First-principles data

| formula | space group | case | method | remark | result |
|---|---|---|---|---|---|
| HfO2 | Pca21 | Zr on Hf's site next to Zr on Hf's site, charge -1, spin 1/2, about C1 symmetry, nucleus: Hf with 7 O at 2.05 to 2.21 Å, 3.4 Å from the atom with the most spin | DD-PBE0 on HSE06 geometries | the electron may be partly the host's own | local spin population from Voronoi analysis 0.029 electrons |
| polar orthorhombic (Pca21) Hf0.25Zr0.75O2 with Ti on 6.25% of the cation sites | - | no applied stress, one quasirandom Zr23Hf7Ti2O64 supercell, single-domain homogeneous reversal by way of the T phase (P4_2/nmc) | DFT (r2SCAN) | not checked against measurements | ferroelectric switching barrier 43.6 meV per formula unit; energy of the polarization-reversed state with respect to the starting state, for a fixed dopant arrangement 2.8 meV per formula unit; half of the polarisation reversal 2P_s along the c-axis 50.0 μC cm⁻² |
| bare Cu(110) | - | ordered monolayer of the phosphonic acid C6H7O3P (R-PO(OH)2 → RPO3H* + ½ H2, R = phenyl) | r²SCAN+rVV10 on rev-vdW-DF2 geometries | this kind of calculation missed its lab check; at one density or more, a proton has passed between the heads, so the equation gives their average form | optimal packing density among 3.19, 3.72 and 4.46 (lowest energy per molecule) 3.72 molecules/nm² |
| the reaction CCCH2CH2C(O)O* → CCCH2CH2CO* + O* on Ir(100) | - | - | r²SCAN+rVV10//rev-vdW-DF2 | not checked against measurements | ΔEr (each adsorbed species calculated separately) -0.29 eV |
| Si2H6(a) → SiH3SiH2(a) + H(a) on the Mo(321) surface with a preadsorbed iodine density of 6.3 atoms/nm² | - | lateral cell area: 1.11 nm² | harmonic transition-state theory on RPBE//rev-vdW-DF2 | the layer rearranges into a higher form than its reference, and a lower one may exist; an adsorbate has partly split; an adsorbed state may be short-lived; it may split as it lands; the saddle is mainly another motion than the bond's breaking | log10 of the rate constant of the forward reaction in s⁻¹ at 200 °C 11.7; log10 of the rate constant of the forward reaction in s⁻¹ at 300 °C 12.0; log10 of the rate constant of the forward reaction in s⁻¹ at 400 °C 12.2 |
| near-interface Hf_In in an a-HfO2/a-In3GaZn2O8 stack | - | 0.8 Å from interface 2 in a-In3GaZn2O8, coordinated by 6 O | TASK | one site in one model; shallow levels aren't counted | lowest-formation-energy charge state across the whole amorphous In3GaZn2O8 band gap 1 e |
| the aqueous cleavage of the Si-N bond of Si(OH)3-NH2 (a cluster model of silicon nitride) by F⁻ | - | 6 further explicit waters, etchant at 1 mol/L, associative path | LC-ωPBE-D3(BJ)/SMD//B3LYP-D4 | this method missed its lab check; ωB97M-V's Si-N barriers are far below those from measured etch rates | Gibbs free energy barrier at 25 °C (largest rise from the reactants or any preceding minimum) 39.0 kJ/mol; common logarithm of the transition-state theory (TST) rate per bond per second in 1 molar etchant at 25 °C 6.0 |
| Co substituting for Al at the Σ9 (221)[1-10] symmetric tilt grain boundary in CsCl-type NiAl | - | 4.06 solute atoms per nm² | r²SCAN + Landauer transport | this method missed its lab check on pure metals' clean boundaries; a lower structure may exist; the functionals differ widely on the added resistance; what a magnetic solute adds depends strongly on the functional; may not be converged | RA_↑ 2.31 fΩ m²; spin-down specific resistance 2.90 fΩ m² |
| the reaction SiH3CH3* → SiH2CH3* + H* on Si-terminated NbSi2(10-12) precovered with 3.9 N(CH3)2 per nm² | - | 1.53 nm² cell | harmonic transition-state theory on rev-vdW-DF2 | this method missed its lab check on clean surfaces' barriers; the layer rearranges into a higher form than its reference, and a lower one may exist; any barrier to entering the layer is left out | log10 of the reactive sticking probability at 300 °C, assuming no blocking by the layer -3.2 |
| a-Ta2O5 with OH coverage of 4.7 nm⁻² | - | N atom (in C6H16HfN2; bonded to 2 C and Hf; one of 2 alike) of the adsorbed product of the step O-H* + O-Hf(NEtMe)3* → (O)2Hf(NEtMe)2* + HNEtMe (earlier: Hf(NEtMe)4 binds at O-H and loses NEtMe as HNEtMe), areal coverage of 0.79 per square nanometer | r²SCAN ΔSCF on r²SCAN+rVV10 geometries | not checked against measurements; one small patch, and a learned potential made the glass; the surface is metastable, as it has a lower form; the product may have lower forms | N 1s core-electron binding energy (CEBE) relative to that of N with 2 C and one Hf as bonded neighbors in the free TEMAH molecule -0.33 eV; N 1s binding energy shift excluding final-state screening, with respect to N bonded to 2 C and Hf in gas-phase TEMAHf 0.38 eV; N 1s BE shift due to core-hole screening, relative to N coordinated by 2 C and Hf in gas-phase TEMAH -0.71 eV |
| clean GaAs(110) surface | - | etch step *AsH2 + *AsH → *As + AsH3(g) (AsH3 forming from AsH2 and a neighbouring AsH; once the site has reacted with 3 HF), 1.35 nm² slab model | rev-vdW-DF2//r²SCAN+rVV10 | not checked against measurements; a better way to the gas may need less; the product's form varies between like surfaces; the reference surface relaxed to a lower form | energy required to desorb the volatile reaction product 0.84 eV |
| MgZnO2(Pmc21):Ce_Zn 6.25%, 1.3×10²¹ cm⁻³ | - | chemically ordered alloy, periodic neutral impurities, r2SCAN lattice of the undoped host, spin-orbit coupling neglected | HSE06 on r²SCAN geometries | not checked against measurements; one dopant per cell can't show mixed charge states | number of conduction electrons per impurity atom 1 |
| the aqueous cleavage of the Al-O bond of [AlF2(H2O)3-OH2]⁺ by water | - | 3 further explicit waters, in pure water, water exchange | PBE0-D3(BJ)/SMD//B3LYP-D4 | this method missed its lab check; the change with temperature is unreliable; ωB97M-V's barriers on metals are below measured ones | base-10 logarithm of the per-bond Eyring rate (s⁻¹) in neat water at 80 °C 7.5 |
| 4H-carborundum | - | Be_Si-O_i pair, 4H host, defect with charge 0 and Cs point-group symmetry | HSE06 at r²SCAN's lattice | - | Be-O bond distance at the defect in the 96-site cell with one k-point 1.496 angstrom |
| α-quartz SiO2 | P3221 | Ge on Si's site next to interstitial H, in its lowest form at each charge | DFT (r2SCAN) | not checked against measurements | P_min (q = +1, EF at VBM), lowest principal value of the elastic dipole tensor Pij (P > 0 for expansion) -1.4 eV; intermediate principal value of the elastic dipole tensor (positive = expansive) for charge state +1, Fermi level at the VBM 0.9 eV; largest elastic dipole eigenvalue at charge +1, Fermi energy at the valence-band maximum (positive if the lattice expands) 1.5 eV |
| the aqueous cleavage of the Si-O bond of SiF3-OTi(OH)3 (a cluster model of a silicate of Ti) by water (helped by H3PO4) | - | 3 further explicit waters, etchant at 1 mol/L, associative path | ωB97M-V/C-PCM//B3LYP-D4 | this method missed its lab check; the metal has fewer neighbors than in many solids, so may react far more easily than its film; the metal may hold too few waters; forms with a further bridge, which can be much lower, were left out | maximum Gibbs energy rise from the reactants or any on- or off-path minimum to a later transition state at 25 °C 62.5 kJ/mol; common logarithm of the transition-state theory (TST) rate per bond per second in 1 molar etchant at 25 °C 1.8 |